Computed values

## Mg4SSeTe2 (Amm2), N substituting for S, 1 in 4
DFT (PBE) results
remark: doubtful: it includes the strain energy of another functional's geometry
ΔE_sub: 3.34 eV

## β-brass (CuZn), Al(Zn) center, 1 in every 16 substituted
DFT (PBE) results
ΔE_sub: -0.33 eV

## InAl3C3 (P-6m2), As(C) center (4-fold site), 1 in every 12 substituted
DFT (PBEsol) results
ΔE_sub: -1.12 eV

## In5GaAlN7 (Cm), Si(N) center (site 2 of 7), 1 in every 21 substituted
r²SCAN+D3(BJ)-ATM results
remark: doubtful: it includes the strain energy of another functional's geometry
ΔE_sub: 3.78 eV

## ScInN2 (P-3m1), Sn(In) center (site 2 of 2), 1 in every 9 substituted
PET-OMat-S (machine-learned potential) results
ΔE_sub: 0.14 eV

## MgAlB4 (Immm), Ga(Al) center, 1 in every 4 substituted
DFT (PBEsol) results
ΔE_sub: 1.33 eV

## CoNiAl2 (P4/mmm), Ru(Co) center, 1 in every 8 substituted
DFT (PBEsol) results
ΔE_sub: -0.20 eV

## In2Ga4PSb5 (Pm), Hg(In) center (next to 4 Sb), 1 in every 4 substituted
DFT (PBE) results
ΔE_sub: 0.59 eV